At the PBEsol level, scandium tantalate (No. 115) (1.5 GPa) shows a mean atomic volume of 10 Å3/atom. According to PET-MAD-S 1.6 (machine-learned potential), the hafnium titanium niobium nitride HfTiNb2N4 (No. 25) has a mean atomic volume of 11 Å3/atom. At the GFN1-xTB (tight binding) level, ordered PbSe0.6Te0.4 (No. 12) (biaxially strained by -2.4% in the (0001) plane) shows a mean atomic volume of 27 Å3/atom. At the PET-OMat-S (machine-learned potential) level, Pd4SiGe3 (R3) shows a mean atomic volume of 16 Å3/atom. At the PET-MAD-S 1.6 (machine-learned potential) level, the titanium tin selenide TiSnSe4 (No. 74) (biaxially strained by -1.5% in the (001) plane) shows a mean atomic volume of 24 Å3/atom. According to PET-OMAD-S (machine-learned potential), Ti3Nb (Pm-3m) has a mean atomic volume of 17 Å3/atom. At the PET-OMAD-S (machine-learned potential) level, the lanthanum scandium nitride La3Sc2N5 (No. 12) (6 GPa) shows a mean atomic volume of 15 Å3/atom. At the MACE-MPA-0 (machine-learned potential) level, the europium cadmium zinc phosphide EuCdZnP2 (No. 156) (biaxially strained by -1.5% in the (11-20) plane) shows a mean atomic volume of 21 Å3/atom.